Q: What does vdW-DF2 give for TaF5 adsorbed on TiN(111) terminated by a NH monolayer that continues the N sublattice (molecularly adsorbed at 1.08 per nm²) (remark: not checked against measurements; an idealized termination; counts from the monomer, though the vapour can be largely dimers)?
A: The adsorption energy, negative when adsorption is favourable is -0.96 eV.